## low-density amorphous structure of InGaZnO4 at 4.75 grams per cubic centimetre, O atom (neighbours Zn at 1.84 Å (which has 3 O), Zn at 1.85 Å (4 O), Zn at 1.96 Å (4 O)), pristine structure from quench run 6, 1 eV line broadening, absolute energy scale set by the measured peak of ZnO
r2SCAN with a full core hole results
remark: such values missed their lab check; a learned potential made the glass
onset of the O K-edge absorption (where the cross-section reaches 0.25 Mb): 531.65 eV
centroid of the O K-edge absorption (over 528 to 548 eV): 538.70 eV
peak energy of the O K-edge absorption (1st of 2 peaks): 533.6 eV
peak energy of the O K-edge absorption (2nd of 2 peaks): 539.2 eV

## non-crystalline Ga-Zn oxide of metal composition Ga:Zn = 2:1, O atom (neighbours Ga at 1.84 Å (which has 4 O), Ga at 1.87 Å (4 O), Ga at 1.95 Å (5 O)), pristine structure from quench run 4, 1 eV line broadening, absolute energy scale set by the measured peak of ZnO
r2SCAN with a full core hole results
remark: such values missed their lab check; a learned potential made the glass
onset of the O K-edge absorption (where the cross-section reaches 0.25 Mb): 532.88 eV
centroid of the O K-edge absorption (over 528 to 548 eV): 538.97 eV
peak energy of the O K-edge absorption (1st of 2 peaks): 534.5 eV
peak energy of the O K-edge absorption (2nd of 2 peaks): 539.6 eV